First-principles data

According to HSE06 on r²SCAN geometries, an O atom (bonded to 4 Zn; 2.78 Å from the defect) at interstitial H (charge -1; as H on metal; nearest metals Zn at 1.7 Å, Zn at 1.7 Å, Zn at 2.8 Å, Ga at 2.8 Å and Zn at 3.1 Å) in amorphous Ga-Zn oxide (Ga:Zn = 1:2) (remark: such values missed their lab check; a learned potential made the glass; usually not the lowest form at this charge) has a quadrupole coupling C_Q of ¹⁷O of 2.98 MHz.